DFT results

| Crystal | Space group | Method | ⟨U_p⟩ (ACBN0, most electronegative anion) [eV] |
|---|---|---|---|
| murdochite-type MnMg6O8 | - | PBEsol with ACBN0's U's | 9.1 |
| VMnCuO4 | Cmcm, orthorhombic | PBEsol with ACBN0's U's | 7.1 |